Simulation summary

Crystal  Space group  Method  Enthalpy of formation [eV per atom]
VPd$_{3}$Pt$_{2}$  Cmmm  r2SCAN  -0.3
MoFePt$_{4}$  C2/m  r2SCAN  -0.3
LuRhSn  P$\bar{6}$2m  r2SCAN  -0.9
Y$_{6}$PTe$_{3}$S$_{2}$  C2/m  r2SCAN+rVV10  -1.9
TiMnIr$_{2}$  Fm$\bar{3}$m  r2SCAN  -0.8
Rh$_{6}$PtCu  C2/m  r2SCAN  0.0
Ta$_{5}$Mn$_{24}$  I$\bar{4}$3m  r2SCAN  0.0
LaB$_{2}$C  R$\bar{3}$m  r2SCAN  -0.5
Hg(BF$_{4}$)Cl  C2/m  r2SCAN+rVV10  -2.3
AgPtCl$_{2}$F$_{4}$  C2/m  r2SCAN  -1.2
HfMnSb  Pnma  r2SCAN  -0.4
Cs$_{3}$Ru$_{2}$As$_{3}$  P2$_{1}$/m  r2SCAN+rVV10  -0.5
HfTaCu$_{2}$Ge$_{4}$  P4mm  r2SCAN  -0.3
Sr$_{2}$YWO$_{6}$  C2/m  r2SCAN+U  -3.1
NiSn3  P63/m  r2SCAN  0.1
Gd$_{3}$Os$_{4}$Ge$_{13}$  Pm$\bar{3}$n  r2SCAN  -0.3
ZnCo3Fe8O16  P-4m2  r2SCAN+U  -1.6
Na$_{3}$LiTh$_{2}$Se$_{6}$  C2/m  r2SCAN+rVV10  -1.7
Li$_{8}$CdGa$_{2}$  R$\bar{3}$m  r2SCAN  -0.2
Li2S·5H2O  Cmcm  r2SCAN+rVV10  -1.2
Na$_{2}$HfTe$_{3}$O$_{12}$  R$\bar{3}$m  r2SCAN  -1.7
NiRu$_{2}$B$_{2}$  P4/mbm  r2SCAN  -0.2
YCuOS  Pmmn  r2SCAN  -2.2
Y$_{4}$CuZn$_{2}$Ga  R$\bar{3}$m  r2SCAN  -0.4